DFT results

With HSE06, we obtain for an Al_{Sc} center (6-fold site) in rhombohedral Sc₇Cl₁₂ (space group R-3) (substituted fraction x = 1/14) a density of states within about 0.4 eV of the Fermi level of 0.411 states/eV per atom.